Simulation summary

Within r2SCAN, interstitial O solute at the asymmetric 52.2° Σ75 (3 -4 0)/(2 -11 10) boundary in fcc Cu (MLFF-screened site, rank 1 out of 96 counting from the most stable, areal solute concentration 1.04 atoms/nm²) (remark: may depend on the cell's size) is found to have a shortest O-Cu contact of 1.98 Å, a Bader charge on the oxygen solute of -1.10 e and a Voronoi atomic volume at the oxygen solute of 9.8 Å^3.